Calculations on In2Al3P5 (100) (Imm2) (film 4.0 angstroms in thickness) with HSE06@PBE yield an electron affinity of 3.45 eV.
Calculations on the (100) surface of AlGaN2 (P-4m2) (11.0 Å film) with PBE yield an electron affinity of 3.55 eV.
With PBE0@PBE, we obtain for GeSi5 (11-20) (P3m1) (H-terminated 5.9 Å slab) an electron affinity of 2.75 eV.
With r2SCAN, we obtain for PdSeS (100) (Pca2_1) (film 5.8 angstroms in thickness) an electron affinity of 4.73 eV.
With LDA, we obtain for a nanosheet of WMoS4 (Pmmn) (1 layer thick) an electron affinity of 4.19 eV.
Calculations on the (010) surface of In2GaAsP2 (Cc) (6.2 Å film) with LDA yield an electron affinity of 4.83 eV.
With LDA, we obtain for γ-CuBr (110) (film 10.1 angstroms in thickness) an electron affinity of 4.18 eV.
Calculations on chalcopyrite CuGaSe2 (110) (I-42d) (film 10.0 angstroms in thickness) with PBE+U yield an electron affinity of 4.29 eV. As measured, CuGaSe2 (I-42d) has an electron affinity of 4 eV.
Calculations on Cd2ZnS3 (100) (C2) (film 6.0 angstroms in thickness) with r2SCAN+D4 yield an electron affinity of 3.87 eV.
With r2SCAN, we obtain for BeZn2S3 (11-20) (P3m1) (film 3.7 angstroms in thickness) an electron affinity of 2.70 eV.
With r2SCAN, we obtain for CaMoO4 (001) (I4_1/a) (film 13.8 angstroms in thickness) an electron affinity of 3.99 eV.
Calculations on wurtzite AlP (10-10) (P6_3mc) (film 6.6 angstroms in thickness) with PBE+D3(BJ) yield an electron affinity of 3.80 eV.
With r2SCAN, we obtain for a nanosheet of In2TeS (remark: doubtful) an electron affinity of 3.85 eV.
Calculations on a (0001)-oriented surface of quartz (SiO2) (P3_221) (film 9.1 angstroms in thickness) with r2SCAN yield an electron affinity of 4.29 eV. Measurements on SiO2 (amorphous) find an electron affinity of 0.9 eV (300 K, approximate).
Calculations on rhombohedral In2O3 (0001) (film 9.7 angstroms in thickness) with AM05 yield an electron affinity of 5.00 eV. Experiment gives In2O3 (Ia-3) an electron affinity of 4.5 eV.
With PBE, we obtain for the (11-20) surface of Al5P3As2 (R3m) (5.9 Å film) an electron affinity of 5.19 eV.
With PBE, we obtain for a sheet of PbBr2 an electron affinity of 4.58 eV.
With LDA, we obtain for a nanosheet of BiSb3Se2Te4 an electron affinity of 4.39 eV.
With r2SCAN, we obtain for Ge3Sn (10-10) (P-3m1) (H-terminated 14.4 Å slab) an electron affinity of 3.97 eV.
Calculations on the (100) surface of AuPS4 (I-4) (6.6 Å film) with HSEsol yield an electron affinity of 5.06 eV.
Calculations on GeSiO4 (100) (Cmmm) (film 15.2 angstroms in thickness) with WC yield an electron affinity of 5.27 eV.
Calculations on a nanosheet of Ga4Se3S with r2SCAN (remark: doubtful) yield an electron affinity of 3.69 eV.
Calculations on a nanosheet of In2TeSe (R3m) (3-layer) with r2SCAN+D3(BJ) (remark: doubtful) yield an electron affinity of 4.15 eV.
Calculations on GaAlAs2 (11-20) (P3m1) (film 8.0 angstroms in thickness) with PBEsol yield an electron affinity of 3.85 eV.
With PBEsol, we obtain for a nanosheet of As4SeS5 an electron affinity of 3.80 eV.
Calculations on the (010) surface of lautite (CuAsS) (Pnma) (5.7 Å film) with PBE yield an electron affinity of 4.00 eV.
With r2SCAN, we obtain for monoclinic Li2CO3 (001) (film 11.2 angstroms in thickness) an electron affinity of 0.69 eV.
Calculations on a nanosheet of Mo2WSeS5 with HSE06 (remark: doubtful) yield an electron affinity of 3.77 eV.
Calculations on a sheet of W3Se4S2 with PBEsol yield an electron affinity of 3.58 eV.
With r2SCAN+D3(BJ), we obtain for a nanosheet of MoW3S8 (R3m) (2-layer) (remark: doubtful) an electron affinity of 4.07 eV.
Calculations on SnGe (11-20) (R-3m) (H-terminated 8.5 Å slab) with PBE yield an electron affinity of 3.69 eV.
With HSE06, we obtain for a nanosheet of 1T-HfS2 (1 layer thick) an electron affinity of 4.90 eV.